First-principles data

- K1 Nb3 O12 Te2 (Pbcm): r2SCAN avg. Bader charge (K) 0.90 e, avg. Bader charge (Nb) 2.89 e, avg. Bader charge (Te) 2.43 e, avg. Bader charge (O) -1.20 e
- Cu2 Ga1 Sr1 (P6₃/mmc): r2SCAN minimum Cu–Ga interatomic distance 2.47 Å, minimum Sr–Cu interatomic distance 3.01 Å